reaction Ta(CH<sub>3</sub>)<sub>3</sub>Cl<sub>2</sub>(g) + Si<sub>2</sub>H<sub>6</sub>(g) → Ta(SiH<sub>3</sub>)(CH<sub>3</sub>)<sub>3</sub>Cl(g) + SiH<sub>3</sub>Cl(g) by ωB97X-D3(BJ) → Ta-Cl distance (reacting bond in the first reactant) 2.33 Å, Ta-Cl Mayer bond order (reacting bond in the first reactant) 1.11, Hirshfeld charge on the Ta in the first reactant 0.68 e, Si-Si distance (reacting bond in the second reactant) 2.33 Å, Si-Si Mayer bond order (reacting bond in the second reactant) 0.95, Hirshfeld charge on the Si at the reaction site in the second reactant 0.2 e